| Crystal | Space group | Method | Heat of formation [eV per atom] |
|---|---|---|---|
| MgHfS3 | #161 | r2SCAN | -1.69 |